- Cs₂UAs₂S₆ in #12: r2SCAN+rVV10 V_zz at the Cs nucleus -3.53 ×10²¹ V/m², asymmetry parameter η of the Cs EFG tensor 0.24, size of the Cs NMR quadrupolar coupling C_Q 0.293 MHz, highest Cs NQR frequency 0.062 MHz, V_zz at the U nucleus 4.93 ×10²¹ V/m², asymmetry parameter η of the U EFG tensor 0.70
- MgPdAs in #129: DFT-r2SCAN modulus of elasticity in shear 29.8 GPa, Young's modulus 80.5 GPa, transverse contraction ratio 0.35, D_calc 6.44 g/cm3, bulk modulus of elasticity 87.5 GPa, elastic anisotropy (universal index) 0.12
- La₂ZnIn in #225: DFT-r2SCAN saturation magnetisation μ_0M_s 0.069 T, spin polarisation at the Fermi level -9 %
- Y₃BiSb₂ in #71: r2SCAN+rVV10 real permittivity ε′ at 633 nm 8.8, imaginary part of the dielectric constant at a wavelength of 633 nm 12